DFT-r2SCAN gives triclinic Rb₁₃Ba₂Au₅Br₁₀ (P1, no. 1) (short dopant–dopant distance) (remark: doubtful: the reference from which the result counts may be unsound) an interaction energy of the pair (negative for attraction) of 0.504 eV. DFT-PBEsol predicts that Ta12Ag2Ir13 (C2) (far pair) (remark: doubtful: the cells may differ in a second way, such as a distortion that only some of them made, so their differences needn't come from the stated change) has an interaction energy of the pair (negative for attraction) of -0.182 eV. HSEsol gives tetragonal HfNb₅Mn₄Ru₂ (I4mm, no. 107) (two widely spaced dopants) (remark: doubtful: it includes the strain energy of another functional's geometry) an interaction energy of the pair (negative for attraction) of -0.156 eV. MACE-MPA-0 (machine-learned potential) predicts that monoclinic Au₉Cu₈Ag (C2/m, no. 12) (short dopant–dopant distance) has an interaction energy of the pair (negative for attraction) of 0.085 eV. MS1 predicts that SrHf7C8 (Fmmm) (close pair) (remark: doubtful: it includes the strain energy of another functional's geometry) has an interaction energy of the pair (negative for attraction) of -0.541 eV. DFT-r2SCAN predicts that tetragonal Li₂Ni₁₃Au₅ (I-4, no. 82) (two widely spaced dopants) (remark: doubtful) has an interaction energy of the pair (negative for attraction) of 0.078 eV. GAM gives triclinic Ru₄Al₇Sb (P-1, no. 2) (two widely spaced dopants) (remark: doubtful: it includes the strain energy of another functional's geometry) an interaction energy of the pair (negative for attraction) of -0.524 eV. r²SCAN+SOC predicts that triclinic Y₃Ag₃Al₇Ge (P1, no. 1) (two widely spaced dopants) (remark: doubtful: it includes the strain energy of another functional's geometry) has an interaction energy of the pair (negative for attraction) of 0.079 eV. SOGGA predicts that orthorhombic Co₉PdB₄P₂ (Cmme, no. 67) (middle dopant–dopant configuration) (remark: doubtful: it includes the strain energy of another functional's geometry) has an interaction energy of the pair (negative for attraction) of -0.149 eV. DFT-PBEsol predicts that tetragonal Mn₇FeAl₈ (I4/mmm, no. 139) (short dopant–dopant distance) (remark: doubtful: the cells may differ in a second way, such as a distortion that only some of them made, so their differences needn't come from the stated change) has an interaction energy of the pair (negative for attraction) of -0.026 eV. DFT-PBEsol predicts that monoclinic Ca₂Sc₂AlZn₇ (P2₁, no. 4) (middle dopant–dopant configuration) (remark: doubtful) has an interaction energy of the pair (negative for attraction) of 0.029 eV. HSE06+D3(BJ) predicts that rhombohedral Sb₁₂P₂Se₁₄Te₇ (R3, no. 146) (two widely spaced dopants) (remark: doubtful: it includes the strain energy of another functional's geometry) has an interaction energy of the pair (negative for attraction) of 0.117 eV. DFT-r2SCAN predicts that triclinic Pd₆Bi₅AsSb₂ (P1, no. 1) (two widely spaced dopants) (remark: doubtful: it includes the strain energy of another functional's geometry) has an interaction energy of the pair (negative for attraction) of -0.201 eV. DFT-HSE06 gives triclinic CdPd₈Te₆ (P1, no. 1) (two widely spaced dopants) (remark: doubtful: it includes the strain energy of another functional's geometry) an interaction energy of the pair (negative for attraction) of 0.109 eV. optPBE-vdW gives orthorhombic RuNi₃InSi₇ (Cmc2₁, no. 36) (two widely spaced dopants) (remark: doubtful: it includes the strain energy of another functional's geometry) an interaction energy of the pair (negative for attraction) of -0.251 eV. r²SCAN+rVV10 gives orthorhombic La₆Pd₁₂PtZn₄ (Amm2, no. 38) (middle dopant–dopant configuration) (remark: doubtful: it includes the strain energy of another functional's geometry) an interaction energy of the pair (negative for attraction) of 0.596 eV. optPBE-vdW gives monoclinic ordered Hf₀.₅Zr₄.₅Ga₃O (C2/m, no. 12) (middle dopant–dopant configuration) (remark: doubtful: it includes the strain energy of another functional's geometry) an interaction energy of the pair (negative for attraction) of 0.012 eV. PET-OMat-S (machine-learned potential) predicts that Si6Ge5S (Cm) (close pair) has an interaction energy of the pair (negative for attraction) of -1.132 eV. r²SCAN+rVV10 gives trigonal Cu₂Ru₁₀Ir₁₅Co₉ (P31m, no. 157) (short dopant–dopant distance) (remark: doubtful: it includes the strain energy of another functional's geometry) an interaction energy of the pair (negative for attraction) of -0.015 eV. DFT-r2SCAN predicts that tetragonal Fe₈Al₇Pt (I4/mmm, no. 139) (short dopant–dopant distance) (remark: doubtful: it includes the strain energy of another functional's geometry) has an interaction energy of the pair (negative for attraction) of -4.890 eV. CHGNet 0.3.0 (machine-learned potential) gives triclinic Mg₄B₁₅Ge (P1, no. 1) (short dopant–dopant distance) an interaction energy of the pair (negative for attraction) of -0.652 eV. DFT-r2SCAN predicts that triclinic Ge₂Si₁₃As (P1, no. 1) (middle dopant–dopant configuration) (remark: doubtful) has an interaction energy of the pair (negative for attraction) of -0.006 eV. optPBE-vdW gives triclinic Cd₃Hg₂ZnSbSe₅ (P1, no. 1) (short dopant–dopant distance) (remark: doubtful: it includes the strain energy of another functional's geometry) an interaction energy of the pair (negative for attraction) of -0.610 eV. r²SCAN+rVV10 gives triclinic Mg₂Ag₄Ga₂OF₁₃ (P1, no. 1) (short dopant–dopant distance) (remark: doubtful: the reference from which the result counts may be unsound) an interaction energy of the pair (negative for attraction) of 0.314 eV. GFN1-xTB (tight binding) predicts that GaSn7Si6Ge10 (P1) (close pair) (remark: doubtful: it includes the strain energy of another functional's geometry) has an interaction energy of the pair (negative for attraction) of 0.576 eV. DFT-PBEsol gives triclinic Li₁₂Cu₃Se₂Br₁₃ (P1, no. 1) (short dopant–dopant distance) (remark: doubtful: the reference from which the result counts may be unsound) an interaction energy of the pair (negative for attraction) of 0.956 eV. PET-OMat-S+D3(BJ) (machine-learned potential) gives triclinic Bi₆As₂SbS₁₁ (P1, no. 1) (two widely spaced dopants) (remark: doubtful: the cells may differ in a second way, such as a distortion that only some of them made, so their differences needn't come from the stated change) an interaction energy of the pair (negative for attraction) of -1.195 eV. MACE-MPA-0 (machine-learned potential) gives orthorhombic Ti₆Zn₅CoN₂ (Imma, no. 74) (two widely spaced dopants) an interaction energy of the pair (negative for attraction) of -0.069 eV. DFT-HSE06 predicts that orthorhombic Ir₁₄PtAl₃ (Cmmm, no. 65) (middle dopant–dopant configuration) (remark: doubtful: it includes the strain energy of another functional's geometry) has an interaction energy of the pair (negative for attraction) of -0.060 eV. DFT-r2SCAN predicts that rhombohedral Sc₃Ru₃ZnGa₈ (R3m, no. 160) (middle dopant–dopant configuration) (remark: doubtful: the cell, or its vacuum, may be too small for this result) has an interaction energy of the pair (negative for attraction) of 0.258 eV. DFT-r2SCAN gives Ba10Sr5O13Br2 (C2/m) (close pair) an interaction energy of the pair (negative for attraction) of -0.498 eV. DFT-PBEsol gives triclinic ordered Zr₃NiSi₂.₅Ge₀.₅ (P1, no. 1) (short dopant–dopant distance) (remark: doubtful: the reference from which the result counts may be unsound) an interaction energy of the pair (negative for attraction) of -0.029 eV.